## (111)-oriented Si slab with one Si-H bond per top atom, to which 0.9 HCl per nm² is then added, recoil ejection of SiCl from the surface, T = 0 K, supercell area 1.15 nm², one trajectory following a 9.623 eV outward normal recoil of the whole SiCl species, with its Si atom 2.24 Å deeper than the topmost atom and 3 Si–Si bonds to the surface
r2SCAN molecular dynamics results
net spin moment inside the atomic spheres of the SiCl at 124.09 fs: 0.30 μ_B